Computed values

According to r2SCAN+rVV10, Na2AgUSe4 in P2/m has a mean energy of the filled selenium 4p states measured from the Fermi level of -2.45 eV.

At the r2SCAN+rVV10 level, the bismuth copper manganese selenide Bi2CuMnSe5 in Cmc21 shows a mean energy of the filled manganese 3d states measured from the Fermi level of -3.26 eV, an electron occupation of the 4p subshell per selenium atom of 4.6 and a mean energy of the filled selenium 4p states measured from the Fermi level of -2.95 eV.

At the r²SCAN level, NiGe3P4 in I-42m shows a mean energy of the filled phosphorus 3p states measured from the Fermi level of -4.88 eV.

According to r²SCAN, the strontium lanthanum palladium arsenide SrLaPd2As2 in P-3m1 has a mean energy of the filled arsenic 4s states measured from the Fermi level of -10.85 eV, an electron occupation of the 4p subshell per arsenic atom of 4.0 and a mean energy of the filled arsenic 4p states measured from the Fermi level of -2.67 eV.